Relaxed structures from a DFT study of P substituting for Cu at the coincidence interface of Al-terminated θ-CuAl2(001) with Ta-terminated WC-type TaN(0001)

They can include metastable forms and reference structures, such as a clean host or a free molecule. Learned potentials proposed many of the starting structures, and made any amorphous part.

A periodic cell (Al62Cu30N45PTa60), relaxed in r2SCAN with the first 48 atoms held:
198
Lattice="6.0007 6.0007 0 -12.0015 6.0007 0 -0.9272 -0.064 23.9931" pbc="T T T"
Cu -1.676 2.666 0.045
Cu 0.016 4.354 0.049
Al -8.408 5.082 0.227
Al -3.831 6.52 0.214
Al -1 6.489 0.239
Al 1.745 6.916 0.224
Al -7.107 9.763 0.186
Al -3.812 3.678 0.258
Al -6.543 7.135 0.324
Al -4.467 9.224 0.326
Al 0.644 2.031 0.43
Al 2.367 4.183 0.426
Al 4.484 6.301 0.42
Al -0.233 8.9 1.346
N -9.531 5.256 20.32
N -7.523 7.259 20.347
N -5.535 9.249 20.348
N -1.137 2.862 20.418
N -3.934 3.651 20.368
N -6.737 4.447 20.389
N 0.883 4.844 20.41
N -1.928 5.659 20.368
N -12.331 6.046 20.366
N -4.745 6.469 20.356
N 2.879 6.842 20.411
N 0.071 7.654 20.395
N -10.321 8.055 20.365
N -2.721 8.462 20.39
N -8.333 10.058 20.376
Ta -4.314 2.047 21.843
Ta -5.137 4.861 21.806
Ta -7.973 5.676 21.791
Ta -0.339 6.023 21.839
Ta -10.721 6.429 21.774
Ta -3.154 6.846 21.805
Ta -8.712 8.436 21.81
Ta -3.969 9.682 21.793
Ta -6.727 10.421 21.815
Ta -1.525 1.22 21.89
Ta 0.488 3.234 21.888
Ta -2.366 4.076 21.852
Ta 2.478 5.23 21.939
Ta -5.948 7.657 21.87
Ta -1.124 8.832 21.93
Cu -6.841 4.748 23.86
Cu -3.059 8.53 23.858
Cu -11.805 5.641 23.961
Cu -9.945 7.494 23.956
Cu -8.238 8.488 1.944
Cu -5.786 10.924 1.943
Cu -2.855 2.054 1.959
Cu 0.605 5.548 1.986
Cu -5.361 5.387 2.054
Cu -2.608 8.144 2.101
Al -1.349 4.033 2.45
Al -9.681 6.398 2.505
Al -0.565 1.253 2.983
Al 1.465 3.271 3.033
Al -7.715 4.463 3.25
Al -4.587 3.261 3.319
Al 4.286 4.432 3.272
Al -3.297 6.116 3.317
Al -6.439 7.341 3.253
Al -4.476 9.291 3.301
Al 2.467 6.235 3.374
Al -0.538 7.322 3.4
Cu -2.491 2.336 4.313
Cu -8.561 8.197 4.274
Cu -5.483 11.373 4.269
Cu 0.377 5.242 4.35
Cu -5.565 5.338 4.424
Cu -2.527 8.308 4.514
Al -6.508 9.286 5.324
Al -3.472 4.385 5.419
Al -0.414 3.24 5.544
Al 2.472 4.311 5.537
Al 4.459 6.332 5.533
Al -10.538 7.339 5.464
Al 1.335 7.388 5.529
Al -6.525 3.322 5.584
Al -7.637 6.191 5.641
Al -4.58 7.426 5.578
Al -1.605 6.251 5.711
Al -3.531 10.276 5.784
Cu -2.473 2.478 6.683
Cu -8.531 8.281 6.716
Cu -5.509 11.438 6.691
Cu 0.462 5.287 6.798
Cu -5.4 5.369 6.806
Cu -2.433 8.313 7.018
Cu -5.385 9.014 7.445
Al 2.527 6.407 7.693
Al -7.604 10.333 7.673
Al 1.47 3.139 7.893
Al -5.132 2.724 7.974
Al -7.444 4.458 7.986
Al -3.08 4.716 7.998
Al -0.58 1.265 8.178
Al -9.584 6.489 8.222
Al -6.841 7.165 8.226
Al -1.001 6.602 8.393
Cu -0.814 3.893 8.467
Al -4.054 7.193 8.484
Cu -3.547 9.721 8.887
Cu -2.78 2.425 8.965
Cu -5.631 11.011 9.008
Cu -5.288 4.997 9.142
P 2.516 4.837 9.462
Al -1.202 2.825 10.801
Al -3.962 3.609 10.807
Al -6.897 4.387 10.825
Al 0.554 4.779 10.809
Al -9.622 5.275 10.841
Al -2.009 5.637 10.812
Al 2.834 6.955 10.826
Al -7.573 7.165 10.793
Al -0.035 7.623 10.823
Al -10.29 8.027 10.788
Al -2.737 8.363 10.844
Al -5.42 9.188 10.752
Al -0.354 0.13 10.945
Al -4.779 6.49 10.937
Al -8.017 9.828 10.914
Ta -1.546 1.227 13.13
Ta -4.362 2.021 13.102
Ta 0.471 3.212 13.096
Ta -2.337 4.025 13.102
Ta -5.137 4.822 13.136
Ta 2.463 5.22 13.139
Ta -7.926 5.634 13.095
Ta -0.336 6.019 13.127
Ta -10.715 6.43 13.138
Ta -3.128 6.819 13.138
Ta -5.942 7.648 13.108
Ta -8.735 8.432 13.125
Ta -1.142 8.822 13.121
Ta -3.926 9.629 13.14
Ta -6.709 10.445 13.154
N -1.142 2.842 14.588
N -3.945 3.634 14.583
N -6.745 4.439 14.586
N 0.865 4.832 14.586
N -9.534 5.244 14.59
N -1.937 5.638 14.593
N -12.34 6.052 14.602
N -4.747 6.444 14.586
N 2.852 6.836 14.592
N -7.537 7.246 14.583
N 0.052 7.636 14.593
N -10.339 8.051 14.593
N -2.735 8.438 14.596
N -5.534 9.246 14.597
N -8.344 10.048 14.592
Ta -1.537 1.242 16.037
Ta -4.337 2.037 16.032
Ta 0.464 3.241 16.032
Ta -2.336 4.037 16.029
Ta -5.134 4.837 16.025
Ta 2.465 5.24 16.037
Ta -7.932 5.641 16.02
Ta -0.335 6.037 16.036
Ta -10.734 6.445 16.028
Ta -3.134 6.837 16.031
Ta -5.932 7.641 16.023
Ta -8.734 8.444 16.028
Ta -1.133 8.837 16.033
Ta -3.931 9.641 16.026
Ta -6.735 10.445 16.033
N -1.137 2.846 17.493
N -3.936 3.641 17.484
N -6.735 4.442 17.48
N 0.865 4.844 17.496
N -9.533 5.247 17.468
N -1.933 5.643 17.486
N -12.341 6.052 17.481
N -4.736 6.446 17.477
N 2.864 6.846 17.496
N -7.534 7.248 17.471
N 0.066 7.644 17.491
N -10.339 8.054 17.479
N -2.73 8.445 17.483
N -5.535 9.247 17.474
N -8.34 10.052 17.484
Ta -4.331 2.043 18.948
Ta -2.33 4.045 18.942
Ta -5.131 4.845 18.93
Ta -7.928 5.645 18.916
Ta -0.327 6.046 18.948
Ta -10.733 6.45 18.915
Ta -3.128 6.847 18.931
Ta -5.93 7.648 18.924
Ta -8.73 8.45 18.926
Ta -3.927 9.646 18.918
Ta -6.732 10.449 18.928
Ta -1.532 1.249 18.956
Ta 0.468 3.248 18.955
Ta 2.47 5.248 18.959
Ta -1.128 8.846 18.953

A periodic cell (Al62Cu30N45PTa60), relaxed in r2SCAN with the first 48 atoms held:
198
Lattice="6.0007 6.0007 0 -12.0015 6.0007 0 -0.9272 -0.064 23.9931" pbc="T T T"
Cu -1.676 2.666 0.045
Cu 0.016 4.354 0.049
Al -8.408 5.082 0.227
Al -3.831 6.52 0.214
Al -1 6.489 0.239
Al 1.745 6.916 0.224
Al -7.107 9.763 0.186
Al -3.812 3.678 0.258
Al -6.543 7.135 0.324
Al -4.467 9.224 0.326
Al 0.644 2.031 0.43
Al 2.367 4.183 0.426
Al 4.484 6.301 0.42
Al -0.233 8.9 1.346
N -9.531 5.256 20.32
N -7.523 7.259 20.347
N -5.535 9.249 20.348
N -1.137 2.862 20.418
N -3.934 3.651 20.368
N -6.737 4.447 20.389
N 0.883 4.844 20.41
N -1.928 5.659 20.368
N -12.331 6.046 20.366
N -4.745 6.469 20.356
N 2.879 6.842 20.411
N 0.071 7.654 20.395
N -10.321 8.055 20.365
N -2.721 8.462 20.39
N -8.333 10.058 20.376
Ta -4.314 2.047 21.843
Ta -5.137 4.861 21.806
Ta -7.973 5.676 21.791
Ta -0.339 6.023 21.839
Ta -10.721 6.429 21.774
Ta -3.154 6.846 21.805
Ta -8.712 8.436 21.81
Ta -3.969 9.682 21.793
Ta -6.727 10.421 21.815
Ta -1.525 1.22 21.89
Ta 0.488 3.234 21.888
Ta -2.366 4.076 21.852
Ta 2.478 5.23 21.939
Ta -5.948 7.657 21.87
Ta -1.124 8.832 21.93
Cu -6.841 4.748 23.86
Cu -3.059 8.53 23.858
Cu -11.805 5.641 23.961
Cu -9.945 7.494 23.956
Cu -5.754 10.884 1.926
Cu -2.82 2.028 1.956
Cu 0.652 5.502 2.006
Cu -8.197 8.467 1.95
Cu -5.309 5.342 2.051
Cu -2.543 8.071 2.083
Al -1.309 4.012 2.475
Al -9.648 6.375 2.505
Al -0.526 1.207 2.977
Al 1.506 3.246 3.073
Al -6.355 7.329 3.246
Al -4.519 3.229 3.32
Al -7.645 4.469 3.255
Al -3.209 6.053 3.29
Al -4.42 9.256 3.259
Al -7.628 10.387 3.305
Al 2.538 6.203 3.372
Al -0.437 7.278 3.404
Cu -5.409 11.342 4.242
Cu -2.402 2.314 4.301
Cu -8.48 8.182 4.274
Cu 0.499 5.236 4.421
Cu -5.45 5.302 4.422
Cu -2.429 8.286 4.473
Al -3.315 4.354 5.421
Al -10.523 7.366 5.416
Al -6.435 9.294 5.449
Al 4.538 6.296 5.54
Al -4.481 7.395 5.516
Al -6.367 3.238 5.556
Al -0.383 3.262 5.595
Al 2.585 4.326 5.563
Al -7.49 6.195 5.628
Al 1.513 7.281 5.63
Al -3.433 10.326 5.605
Al -1.465 6.233 5.715
Cu -2.441 2.372 6.693
Cu -8.44 8.294 6.657
Cu -5.448 11.381 6.655
Cu -5.22 5.33 6.785
Cu 0.601 5.26 6.925
Cu -2.359 8.289 6.948
Cu -4.94 9.004 7.419
Al -7.258 4.462 7.833
Al 1.539 3.145 7.869
Al 2.737 6.133 7.923
Al -9.429 6.348 7.863
Al -5.023 2.573 8.049
Al -7.342 10.193 7.998
Al -0.472 1.164 8.107
Al -2.985 4.513 8.059
Al -6.576 7.204 8.159
Al -0.98 6.55 8.412
Al -3.852 6.986 8.435
Cu -0.671 3.846 8.584
P -3.179 9.54 8.856
Cu -2.631 2.244 8.996
Cu -5.144 10.938 8.984
Cu -5.231 4.943 9.139
Cu -8.572 8.319 9.111
Al 1.639 2.03 10.805
Al -1.165 2.825 10.841
Al -3.911 3.567 10.796
Al 3.625 4.055 10.826
Al 0.749 4.802 10.773
Al -1.97 5.629 10.83
Al -12.33 6.025 10.848
Al 2.775 6.822 10.822
Al -0.017 7.633 10.813
Al -6.813 4.402 10.859
Al -9.622 5.26 10.902
Al -4.78 6.538 10.91
Al -7.505 7.165 10.875
Al -2.77 8.389 10.904
Al -5.61 9.312 10.88
Ta -1.552 1.228 13.114
Ta -4.364 2.037 13.108
Ta 0.454 3.232 13.106
Ta -2.347 4.04 13.108
Ta -5.14 4.836 13.139
Ta 2.439 5.232 13.101
Ta -7.952 5.63 13.11
Ta -0.348 6.031 13.129
Ta -10.75 6.442 13.136
Ta -3.144 6.83 13.143
Ta -5.959 7.644 13.126
Ta -8.755 8.438 13.149
Ta -1.148 8.829 13.117
Ta -3.947 9.631 13.14
Ta -6.762 10.439 13.133
N -1.155 2.845 14.583
N -3.953 3.644 14.586
N -6.751 4.444 14.586
N 0.849 4.843 14.585
N -9.555 5.251 14.59
N -1.946 5.646 14.596
N -12.358 6.051 14.594
N -4.754 6.449 14.597
N 2.842 6.846 14.581
N -7.554 7.245 14.592
N 0.045 7.646 14.592
N -10.356 8.056 14.596
N -2.746 8.444 14.598
N -5.562 9.254 14.591
N -8.368 10.052 14.593
Ta -1.548 1.246 16.031
Ta -4.344 2.043 16.03
Ta 0.453 3.246 16.032
Ta -2.343 4.042 16.03
Ta -5.143 4.842 16.029
Ta 2.453 5.247 16.033
Ta -7.944 5.643 16.023
Ta -0.342 6.043 16.035
Ta -10.748 6.448 16.027
Ta -3.141 6.843 16.035
Ta -5.945 7.645 16.028
Ta -8.748 8.447 16.029
Ta -1.141 8.843 16.034
Ta -3.944 9.645 16.025
Ta -6.75 10.449 16.029
N -1.143 2.849 17.493
N -3.941 3.645 17.486
N -6.741 4.444 17.482
N 0.859 4.848 17.495
N -9.543 5.249 17.469
N -1.939 5.647 17.488
N -12.35 6.054 17.48
N -4.742 6.449 17.48
N 2.858 6.849 17.494
N -7.542 7.25 17.474
N 0.06 7.648 17.491
N -10.348 8.056 17.48
N -2.737 8.449 17.483
N -5.544 9.251 17.475
N -8.348 10.055 17.484
Ta -4.334 2.045 18.947
Ta -2.333 4.047 18.942
Ta -5.135 4.846 18.931
Ta -7.932 5.646 18.916
Ta -0.33 6.048 18.947
Ta -10.738 6.452 18.915
Ta -3.131 6.849 18.932
Ta -5.934 7.649 18.925
Ta -8.735 8.452 18.926
Ta -3.931 9.648 18.918
Ta -6.737 10.451 18.927
Ta -1.536 1.251 18.955
Ta 0.464 3.25 18.955
Ta 2.466 5.25 18.958
Ta -1.131 8.847 18.953

A periodic cell (Al62Cu30N45PTa60), relaxed in r2SCAN with the first 48 atoms held:
198
Lattice="6.0007 6.0007 0 -12.0015 6.0007 0 -0.9272 -0.064 23.9931" pbc="T T T"
Cu -1.676 2.666 0.045
Cu 0.016 4.354 0.049
Al -8.408 5.082 0.227
Al -3.831 6.52 0.214
Al -1 6.489 0.239
Al 1.745 6.916 0.224
Al -7.107 9.763 0.186
Al -3.812 3.678 0.258
Al -6.543 7.135 0.324
Al -4.467 9.224 0.326
Al 0.644 2.031 0.43
Al 2.367 4.183 0.426
Al 4.484 6.301 0.42
Al -0.233 8.9 1.346
N -9.531 5.256 20.32
N -7.523 7.259 20.347
N -5.535 9.249 20.348
N -1.137 2.862 20.418
N -3.934 3.651 20.368
N -6.737 4.447 20.389
N 0.883 4.844 20.41
N -1.928 5.659 20.368
N -12.331 6.046 20.366
N -4.745 6.469 20.356
N 2.879 6.842 20.411
N 0.071 7.654 20.395
N -10.321 8.055 20.365
N -2.721 8.462 20.39
N -8.333 10.058 20.376
Ta -4.314 2.047 21.843
Ta -5.137 4.861 21.806
Ta -7.973 5.676 21.791
Ta -0.339 6.023 21.839
Ta -10.721 6.429 21.774
Ta -3.154 6.846 21.805
Ta -8.712 8.436 21.81
Ta -3.969 9.682 21.793
Ta -6.727 10.421 21.815
Ta -1.525 1.22 21.89
Ta 0.488 3.234 21.888
Ta -2.366 4.076 21.852
Ta 2.478 5.23 21.939
Ta -5.948 7.657 21.87
Ta -1.124 8.832 21.93
Cu -6.841 4.748 23.86
Cu -3.059 8.53 23.858
Cu -11.805 5.641 23.961
Cu -9.945 7.494 23.956
Cu -8.257 8.457 1.937
Cu -5.81 10.939 1.947
Cu -2.878 2.054 1.978
Cu 0.563 5.539 1.984
Cu -5.42 5.339 2.074
Cu -2.703 8.081 2.066
Al -1.407 4.035 2.487
Al -9.728 6.353 2.524
Al -0.623 1.228 3.008
Al 1.382 3.236 2.973
Al -7.784 4.389 3.215
Al 4.226 4.406 3.227
Al -3.372 6.012 3.339
Al -6.559 7.25 3.28
Al -4.629 9.221 3.283
Al -4.645 3.225 3.375
Al 2.398 6.217 3.371
Al -0.607 7.281 3.378
Cu -8.72 8.119 4.244
Cu -5.591 11.304 4.32
Cu -2.589 2.3 4.357
Cu 0.304 5.184 4.359
Cu -2.677 8.247 4.434
Cu -5.639 5.264 4.454
Al -6.716 9.279 5.345
Al 2.312 4.171 5.429
Al -6.647 3.216 5.519
Al 4.328 6.231 5.49
Al -10.71 7.265 5.536
Al -0.581 3.182 5.621
Al -3.567 4.311 5.599
Al -7.722 6.124 5.568
Al -1.71 6.199 5.612
Al 1.276 7.234 5.616
Al -4.789 7.37 5.573
Al -3.668 10.272 5.71
Cu -2.631 2.249 6.735
Cu -8.63 8.168 6.684
Cu 0.302 5.202 6.815
Cu -5.734 11.265 6.806
Cu -5.542 5.229 6.917
Cu -2.697 8.21 6.857
Al 3.799 4.523 7.629
Al -5.109 2.853 7.698
Cu -6.241 8.859 7.662
Al -7.786 4.319 7.784
Al 1.299 3.174 8.001
Al -0.849 1.172 8.23
Al -9.86 6.351 8.15
Cu -1.072 3.763 8.333
Al -1.29 6.424 8.252
Al -4.358 7.329 8.349
Al -3.456 4.792 8.392
Al 1.875 6.28 8.359
Al -6.947 6.662 8.403
Cu -4.112 9.877 8.566
Cu -3.034 2.411 9.033
Cu -8.591 8.411 9.067
Cu -6.348 10.822 9.129
P -0.96 8.634 9.431
Al 0.898 4.785 10.74
Al -1.182 2.892 10.788
Al 3.73 4.149 10.789
Al -6.744 4.653 10.817
Al -9.638 5.232 10.799
Al -4.704 6.398 10.798
Al -10.296 8.063 10.798
Al -2.917 8.409 10.815
Al -5.524 9.177 10.766
Al -0.309 0.251 10.946
Al -3.948 3.659 10.908
Al -1.907 5.607 10.851
Al 2.95 6.854 10.886
Al -7.536 7.234 10.908
Al 0.347 7.401 10.895
Ta -4.308 2.049 13.148
Ta 0.498 3.249 13.097
Ta -2.297 4.042 13.132
Ta -5.118 4.84 13.118
Ta 2.492 5.253 13.102
Ta -7.931 5.635 13.1
Ta -0.312 6.036 13.133
Ta -10.696 6.453 13.122
Ta -3.104 6.838 13.106
Ta -5.906 7.644 13.088
Ta -8.701 8.459 13.133
Ta -1.116 8.835 13.142
Ta -3.913 9.644 13.117
Ta -6.692 10.453 13.129
Ta -1.508 1.262 13.156
N -1.116 2.864 14.603
N -3.924 3.66 14.6
N -6.725 4.448 14.583
N 0.887 4.85 14.588
N -9.527 5.255 14.585
N -1.92 5.659 14.596
N -12.317 6.061 14.594
N -4.723 6.454 14.581
N 2.881 6.852 14.604
N -7.52 7.253 14.574
N 0.073 7.653 14.6
N -10.321 8.068 14.587
N -2.716 8.449 14.584
N -5.522 9.256 14.579
N -8.318 10.067 14.583
Ta -1.518 1.254 16.044
Ta -4.32 2.049 16.042
Ta 0.483 3.255 16.034
Ta -2.319 4.052 16.038
Ta -5.121 4.849 16.027
Ta 2.482 5.253 16.036
Ta -7.92 5.65 16.016
Ta -0.317 6.05 16.039
Ta -10.72 6.455 16.024
Ta -3.12 6.849 16.026
Ta -5.92 7.649 16.015
Ta -8.719 8.454 16.021
Ta -1.119 8.848 16.031
Ta -3.92 9.649 16.019
Ta -6.72 10.454 16.024
N -1.124 2.856 17.497
N -3.925 3.652 17.489
N -6.726 4.45 17.478
N 0.878 4.853 17.497
N -9.525 5.253 17.464
N -1.923 5.654 17.488
N -12.33 6.057 17.48
N -4.727 6.454 17.474
N 2.876 6.853 17.499
N -7.524 7.254 17.467
N 0.075 7.653 17.495
N -10.327 8.06 17.477
N -2.722 8.452 17.479
N -5.526 9.253 17.468
N -8.328 10.059 17.48
Ta -2.324 4.05 18.945
Ta -5.127 4.849 18.93
Ta -7.923 5.649 18.914
Ta -0.321 6.051 18.949
Ta -10.727 6.454 18.914
Ta -3.124 6.852 18.93
Ta -5.925 7.651 18.922
Ta -8.725 8.454 18.924
Ta -3.923 9.649 18.915
Ta -6.727 10.452 18.925
Ta -1.525 1.253 18.958
Ta -4.325 2.047 18.95
Ta 0.475 3.252 18.956
Ta 2.476 5.251 18.959
Ta -1.124 8.85 18.953

A periodic cell (Al62Cu31N45Ta60), relaxed in r2SCAN with the first 48 atoms held:
198
Lattice="6.0007 6.0007 0 -12.0015 6.0007 0 -0.9272 -0.064 23.9931" pbc="T T T"
Cu -1.676 2.666 0.045
Cu 0.016 4.354 0.049
Al -8.408 5.082 0.227
Al -3.831 6.52 0.214
Al -1 6.489 0.239
Al 1.745 6.916 0.224
Al -7.107 9.763 0.186
Al -3.812 3.678 0.258
Al -6.543 7.135 0.324
Al -4.467 9.224 0.326
Al 0.644 2.031 0.43
Al 2.367 4.183 0.426
Al 4.484 6.301 0.42
Al -0.233 8.9 1.346
N -9.531 5.256 20.32
N -7.523 7.259 20.347
N -5.535 9.249 20.348
N -1.137 2.862 20.418
N -3.934 3.651 20.368
N -6.737 4.447 20.389
N 0.883 4.844 20.41
N -1.928 5.659 20.368
N -12.331 6.046 20.366
N -4.745 6.469 20.356
N 2.879 6.842 20.411
N 0.071 7.654 20.395
N -10.321 8.055 20.365
N -2.721 8.462 20.39
N -8.333 10.058 20.376
Ta -4.314 2.047 21.843
Ta -5.137 4.861 21.806
Ta -7.973 5.676 21.791
Ta -0.339 6.023 21.839
Ta -10.721 6.429 21.774
Ta -3.154 6.846 21.805
Ta -8.712 8.436 21.81
Ta -3.969 9.682 21.793
Ta -6.727 10.421 21.815
Ta -1.525 1.22 21.89
Ta 0.488 3.234 21.888
Ta -2.366 4.076 21.852
Ta 2.478 5.23 21.939
Ta -5.948 7.657 21.87
Ta -1.124 8.832 21.93
Cu -6.841 4.748 23.86
Cu -3.059 8.53 23.858
Cu -11.805 5.641 23.961
Cu -9.945 7.494 23.956
Cu -8.213 8.474 1.937
Cu -5.768 10.901 1.934
Cu -2.856 2.059 1.966
Cu 0.635 5.526 1.997
Cu -5.33 5.372 2.059
Cu -2.583 8.094 2.099
Al -1.327 4.021 2.451
Al -9.665 6.382 2.527
Al -0.57 1.24 2.99
Al 1.476 3.257 3.042
Al -7.669 4.459 3.239
Al -3.254 6.067 3.345
Al -6.395 7.353 3.253
Al -4.447 9.282 3.295
Al -7.692 10.423 3.264
Al -4.571 3.27 3.357
Al 2.483 6.242 3.393
Al -0.483 7.298 3.409
Cu -2.479 2.352 4.326
Cu -8.541 8.196 4.256
Cu -5.471 11.353 4.255
Cu 0.43 5.226 4.389
Cu -5.505 5.355 4.453
Cu -2.488 8.294 4.5
Al -10.556 7.338 5.417
Al -6.541 9.312 5.384
Al -6.449 3.319 5.537
Al 2.524 4.29 5.542
Al -3.449 4.369 5.535
Al 4.441 6.317 5.527
Al -0.437 3.226 5.571
Al -7.582 6.201 5.587
Al 1.401 7.331 5.639
Al -4.555 7.433 5.59
Al -1.544 6.219 5.699
Al -3.513 10.293 5.752
Cu -2.497 2.385 6.72
Cu -8.519 8.244 6.664
Cu -5.569 11.42 6.662
Cu 0.538 5.214 6.84
Cu -5.293 5.38 6.924
Cu -2.389 8.318 6.945
Cu -5.279 9.049 7.426
Al 1.43 3.099 7.84
Al -5.113 2.858 7.898
Al -7.375 4.578 7.855
Al -7.634 10.299 7.861
Al 2.458 6.241 8.007
Al -9.537 6.291 7.978
Al -0.7 1.173 8.171
Al -3.171 4.706 8.246
Al -6.705 7.158 8.19
Al -0.943 6.367 8.372
Cu -0.826 3.768 8.453
Al -3.944 7.23 8.478
Cu -3.457 9.754 8.88
Cu -2.878 2.383 9.015
Cu -5.515 11.049 8.993
Cu -8.66 8.358 9.106
Cu -1.226 8.603 9.154
Al 1.629 2.045 10.801
Al -1.212 2.845 10.819
Al -3.964 3.627 10.845
Al 3.645 4.078 10.799
Al -6.812 4.425 10.786
Al 0.744 4.823 10.779
Al -9.62 5.286 10.847
Al -4.774 6.393 10.83
Al 2.774 6.836 10.831
Al -7.489 7.166 10.838
Al -5.523 9.254 10.779
Al -0.38 0.114 10.916
Al -1.993 5.636 10.852
Al 0.042 7.567 10.884
Al -2.849 8.38 10.938
Ta -1.551 1.237 13.129
Ta -4.353 2.033 13.123
Ta 0.465 3.232 13.096
Ta -2.334 4.03 13.123
Ta -5.145 4.825 13.106
Ta 2.454 5.231 13.103
Ta -7.943 5.627 13.092
Ta -0.346 6.025 13.14
Ta -10.733 6.439 13.124
Ta -3.144 6.819 13.141
Ta -5.935 7.642 13.097
Ta -8.731 8.436 13.128
Ta -1.146 8.828 13.147
Ta -3.941 9.638 13.142
Ta -6.736 10.435 13.116
N -1.144 2.845 14.59
N -3.951 3.645 14.586
N -6.748 4.444 14.584
N 0.861 4.839 14.584
N -9.544 5.25 14.585
N -1.943 5.644 14.602
N -12.348 6.049 14.586
N -4.753 6.442 14.586
N 2.85 6.842 14.591
N -7.54 7.245 14.573
N 0.05 7.64 14.6
N -10.344 8.056 14.583
N -2.745 8.442 14.597
N -5.551 9.25 14.585
N -8.351 10.051 14.579
Ta -1.54 1.244 16.034
Ta -4.34 2.04 16.035
Ta 0.462 3.244 16.03
Ta -2.339 4.041 16.034
Ta -5.14 4.841 16.025
Ta 2.461 5.244 16.032
Ta -7.938 5.645 16.016
Ta -0.337 6.04 16.04
Ta -10.74 6.448 16.021
Ta -3.139 6.841 16.033
Ta -5.939 7.643 16.017
Ta -8.739 8.447 16.019
Ta -1.137 8.841 16.035
Ta -3.939 9.644 16.023
Ta -6.741 10.447 16.021
N -1.138 2.848 17.494
N -3.938 3.645 17.486
N -6.738 4.445 17.479
N 0.865 4.846 17.495
N -9.538 5.249 17.465
N -1.936 5.646 17.489
N -12.344 6.052 17.477
N -4.74 6.448 17.477
N 2.863 6.847 17.495
N -7.537 7.25 17.468
N 0.063 7.647 17.494
N -10.341 8.055 17.476
N -2.734 8.448 17.483
N -5.54 9.249 17.47
N -8.342 10.054 17.479
Ta -4.332 2.044 18.948
Ta -2.331 4.046 18.943
Ta -5.133 4.846 18.93
Ta -7.93 5.646 18.914
Ta -0.328 6.048 18.949
Ta -10.735 6.451 18.913
Ta -3.131 6.849 18.931
Ta -5.932 7.649 18.922
Ta -8.732 8.451 18.923
Ta -3.929 9.648 18.916
Ta -6.734 10.45 18.924
Ta -1.533 1.25 18.955
Ta 0.467 3.249 18.954
Ta 2.469 5.248 18.957
Ta -1.13 8.848 18.954
